First-principles data

When a surface Si atom (bonded to 3 N, and to S of the adsorbate; 0.3 Å below the adsorbate-free surface's top heavy atom) beside intact adsorbed EtSH on bare β-Si3N4(0001) (coverage 0.67 per nm²) is calculated with r2SCAN+rVV10 (remark: the surface is metastable, as it has a lower form; at best metastable, as a reacted form is lower), the length of the shortest silicon–nitrogen bond is 1.62 angstrom, the max. Si-N bond distance is 1.80 angstrom and the Si–S bond length to the adsorbate is 2.28 angstrom.